{"compound": "Ag2Mg2SiO5", "space_group": "No. 9", "method": "r2SCAN", "calculated energy band gap [eV]": 0.65}
{"compound": "Si3BN5", "space_group": "No. 147", "method": "r2SCAN", "calculated energy band gap [eV]": 4.76}
{"compound": "Ba5Ir2O10", "space_group": "C2221", "method": "HSE06", "calculated energy band gap [eV]": 1.33}
{"compound": "Mn5Sn", "space_group": "No. 189", "method": "r2SCAN", "calculated energy band gap [eV]": 0.00}